First-principles data

Crystal & Case & Method & Remark & Result \\
\hline
bond scission of adsorbed AlCl3 that gives AlCl2* and Cl* on molybdenum (321) & - & harmonic transition-state theory on r²SCAN+rVV10//rev-vdW-DF2 & the same calculation in rev-vdW-DF2 missed its lab check on barriers; it probably has a faster way to split & base-10 logarithm of the forward reaction rate constant in s⁻¹ at 200 °C 11.2; base-10 logarithm of the forward reaction rate constant in s⁻¹ at 300 °C 11.4; base-10 logarithm of the forward reaction rate constant in s⁻¹ at 400 °C 11.6; log10 of the backward rate constant in site⁻¹ s⁻¹ at 300 °C and unit coverages 4.5; log10 of the reactive sticking probability at 300 °C 0.0 \\
amorphous oxide with a metal composition of In:Ga:Zn = 1:2:1 & O atom (bonded to 1 In, 1 Ga and 1 Zn; 1.55 Å from the defect) at interstitial H (charge -1; as a hydroxyl; nearest metals Ga at 2.3 Å, In at 2.4 Å, Ga at 2.6 Å, Zn at 2.6 Å and In at 2.6 Å) & r2SCAN & such values missed their lab check; a learned potential made the glass; metals trap two of the electrons, and in HSE06 such forms are almost never as stable as charge +1; includes a lasting rearrangement of the glass & electric quadrupole coupling constant C_Q of the O-17 nucleus 4.32 MHz; EFG asymmetry parameter η 0.26 \\
4H-SiC(000-1), with one H on each top C atom & reacted atomic O (turned into OH (with H from the slab, on C)), coverage 1.02 per nm² & r²SCAN on r²SCAN+rVV10 geometries & other products may be lower & change in the vacuum energy level from the adsorbate-free to the adsorbate-covered surface 0.26 eV \\
perovskite BaZrO3 & (111) film at -2% biaxial strain, space group P-1, pseudocubic axes a ≤ b ≤ c, single domain at 0 K and fixed strain & PBEsol & not checked against measurements & effective dielectric constant perpendicular to the film plane over a ±1 MV/cm field range 48.0; out-of-plane induced polarization at 1 MV/cm 4.16 μC cm⁻²; energy-storage density W at 1 MV/cm normal to the film 2.07 J/cm³ \\
nickel–niobium neutral-atom pair in isolation & energies in the center-of-mass system, collision at zero impact parameter, lowest state found & scalar-relativistic PBE0 & not checked against measurements & turning-point distance for a collision energy of 1000 eV 0.601 angstrom; turning-point distance for a collision energy of 3000 eV 0.4213 angstrom \\
amorphous oxide with a metal composition of In:Ga:Zn = 3:1:2 & Ga atom (neighbours O at 1.82, 1.87, 1.90, 2.01 and 2.12 Å; nearest metal Zn at 2.84 Å), non-defective cell, melt-quench realization 1 & LAK ΔSCF on r²SCAN geometries & not checked against measurements; a learned potential made the glass & core-electron binding energy shift ΔCEBE of Ga 2p from the Ga mean in the defect-free film 0.02 eV \\
an O vacancy in amorphous In-Ga-Zn oxide (In:Ga:Zn = 4:2:3) & 168-atom sample no. 1 & HSE06 (relaxed in HSE06) + transition-state theory with r²SCAN prefactors & a learned potential made the glass; not checked against measurements & log₁₀ D$_q$ (cm² s⁻¹), q = +2, at 100 °C -21.4; log₁₀ D$_q$ (cm² s⁻¹), q = +2, at 200 °C -16.9; log₁₀ D$_q$ (cm² s⁻¹), q = +2, at 300 °C -14.1; log₁₀ D$_q$ (cm² s⁻¹), q = +2, at 400 °C -12.1 \\
ordinary-density a-SiO$_2$ constructed with a bond-switching algorithm & one triplet O2 molecule, one supercell's bottleneck, ring window of 7 Si + 7 O atoms, centered 2.46 Å from the nearest atom of the guest-free host, minimum contact distance d(O–O) = 2.52 Å & r²SCAN+rVV10 & this method missed its lab check on average over such films; the glass is a bond-switching model; the search can miss sites where the gas takes an electron or reacts; a structure isn't fully relaxed & migration energy E$_m$ (deepest site to the peak of the lowest-barrier path across the glass) 0.72 eV \\
gas-phase protolysis Ru(EtCp)(dmpd) + CH3OH → Ru(CH3O)(dmpd) + EtCpH & EtCpH: 1-ethylcyclopentadiene, dmpd: 2,4-dimethylpentadienyl & ωB97M-V//ωB97X-D3(BJ) & - & Eckart κ(T) for the highest transition state at T = 100 °C 1; Eckart κ(T) for the highest transition state at T = 200 °C 1; Eckart κ(T) for the highest transition state at T = 300 °C 1; Eckart κ(T) for the highest transition state at T = 400 °C 1 \\
hydrogen abstraction from NH$_3$* by acac*, yielding NH$_2$* and Hacac*, on Co(0001) & Hacac: acetylacetone (enol), acac: acetylacetonate & optB88-vdW//rev-vdW-DF2 & the same calculation in rev-vdW-DF2 missed its lab check & E$_{act}$ vs. separately adsorbed reactants 1.07 eV \\
amorphous HfO2 with 6.7 OH per nm² & methoxo(methyl)bis(methylcyclopentadienyl)hafnium adsorbed on a full inhibitor layer of trimethoxy(propyl)silane (bound by Si(nPr)(OMe)3 + H* → SiC5H13O2* + CH4O; 2.5 per nm²), 1.19 nm² cell, gas at 10 Pa & transition-state theory on optB88-vdW//r²SCAN+rVV10 & not checked against measurements; one patch of a glass that a learned potential made; with estimated vibrations & log10 of the equilibrium fractional coverage by the intact molecule at 250 °C, ignoring reactions -5.2 \\
AlN(10-10), with one NH2 on each top Al and one H on each top N & F atom (in F5W; bonded to W; accepting 2 H bonds from N; one of 4 alike) of the adsorbed product of the step N-H* + WF6 → N-WF5* + HF, coverage 1.08 per nm² & r²SCAN+rVV10 & the product may have lower forms & r(F-W) 1.98 angstrom; min. accepted H-bond length (H···A, donor N) 1.82 angstrom; z − z(top heavy atom of the adsorbate-free surface) 0.7 angstrom \\
bare C54-phase TiSi$_2$(001) & F atom (in F4W; bonded to W, and to Ti of the surface; one of 2 alike) of reacted WF6 (split into F4W (on Si and Ti), F (on Si and Ti) and F (on Ti)), at a coverage of 0.64/nm² & r²SCAN ΔSCF on r²SCAN+rVV10 geometries & its lab check passed, but had no case like this; the thin slab distorts; the surface is metastable, as it has a lower form; other products may be lower & BE(F 1s) relative to the Fermi edge with single-line experimental calibration 685.32 eV \\
amorphous hydrogenated silicon nitride (SiN:H) with 20 atomic percent hydrogen (simulation cell Si$_{44}$N$_{62}$H$_{26}$) & one Ne atom, static structure, most stable location in one simulation box, center-to-nearest-atom distance in undisturbed glass: 2.65 Å, shortest contact: Ne···H 2.65 Å & r²SCAN+rVV10 & the glass is a bond-switching model & Bader charge on Ne -0.02 e; Δr$_{max}$ of the host atoms 0.02 angstrom; glass deformation energy E$_{def}$ 0.00 eV \\
amorphous oxide with a metal composition of In:Ga:Zn = 1:1:4 & Zn atom (bonded to 4 O; 3.30 Å from the defect) at an O vacancy holding one H (charge -1; as H on metal; the missing O was bonded to 4 Zn; nearest metals Zn at 1.1 Å, Zn at 1.6 Å, Zn at 2.2 Å, Zn at 3.2 Å and Zn at 3.3 Å) & HSE06 on r²SCAN geometries & such values missed their lab check; a learned potential made the glass; metals trap two of the electrons, and in HSE06 such forms are almost never as stable as charge +1; includes a lasting rearrangement of the glass & C_Q(⁶⁷Zn) -12.8 MHz \\
amorphous InGaZnO4 & Ga atom (bonded to 5 O; 3.82 Å from the defect) at interstitial H (charge -1; as H on metal; nearest metals Zn at 1.7 Å, In at 2.1 Å, Zn at 2.9 Å, Ga at 3.0 Å and In at 3.2 Å) & r2SCAN & such values missed their lab check; a learned potential made the glass; usually not the lowest form at this charge; includes a lasting rearrangement of the glass & quadrupole interaction constant C_Q of the ⁷¹Ga nucleus -6.9 MHz; EFG asymmetry parameter η 0.66 \\